DFT results

crystal & system & theory & remark & result \\
\hline
adsorbed CH$_3$N(CH$_3$)CH$_2$CH$_2$N(CH$_2$)CH$_2$ on Co/Si-terminated CoSi$_2$(110) & - & rev-vdW-DF2 & - & net Bader charge on the adsorbate -1.03 e; work function change on adsorption (one adsorbate per 1.21 nm²) -1.48 eV; highest harmonic wavenumber of the adsorbate 3035 cm-1 \\
NbCl$_5$ on clean monoclinic HfO$_2$($\bar{1}$11) & adsorbed as the whole molecule, 0.76 per square nanometre & r2SCAN+rVV10 & at best metastable, as a reacted form is lower in r2SCAN+rVV10 & net Bader charge on the adsorbate -0.31 e; vacuum level shift on adsorption 0.66 eV \\
CH3CH(CH2)NC(CH2)NCH(CH3)CH3 adsorbed on Ni/Si-terminated NiSi(010) (axes b < a < c) & - & rev-vdW-DF2 & the surface itself rearranges & net Bader charge on the adsorbate -1.97 e; work function change on adsorption (one adsorbate per 1.73 nm²) -0.77 eV; highest harmonic wavenumber of the adsorbate 3138 cm-1 \\
H$_2$O$_2$_ad on the rhodium (111) facet already bearing Cp ligands at a surface density of 1.9 nm⁻² & surface cell area 1.57 nm² & rev-vdW-DF2 & - & net Bader charge on the adsorbate -0.10 e; work function change on adsorption 0.15 eV; highest harmonic wavenumber of the adsorbate 3337 cm-1 \\
atomic H adsorbed on Si-terminated tetragonal WSi2(112) precovered with 9.6 Cl per nm² & 1.24 nm² cell & rev-vdW-DF2 & the surface itself rearranges; the layer rearranges into a lower form than its reference; the search may have missed a lower arrangement of the layer; may include a further rebuilding of the surface & net Bader charge on the adsorbate -0.64 e; work function change on adsorption 0.04 eV; highest harmonic wavenumber of the adsorbate 1757 cm-1 \\
BCl$_3$ on the GaN(10$\bar{1}$0) surface, terminated by F on the outermost Ga and H on the outermost N, one per atom & adsorbed as the whole molecule, 1.01 per square nanometre & r2SCAN+rVV10 & at best metastable, as a reacted form is lower in r2SCAN+rVV10 & net Bader charge on the adsorbate 0.03 e; vacuum level shift on adsorption -0.25 eV \\
C$_2$H$_4$ on fluorinated anatase-phase TiO$_2$(101) with terminal and bridging F densities of 5.2 and 5.2 nm⁻² & adsorbed as the whole molecule, 0.86 per square nanometre & r2SCAN+rVV10 & - & net Bader charge on the adsorbate 0.03 e; vacuum level shift on adsorption -0.03 eV \\
CH2OH adsorbed on Ir(111) precovered with 7.8 CO per nm² & 1.03 nm² cell & rev-vdW-DF2 & the layer rearranges into a higher form than its reference, and a lower one may exist & net Bader charge on the adsorbate -0.07 e; work function change on adsorption -0.33 eV; highest harmonic wavenumber of the adsorbate 3584 cm-1 \\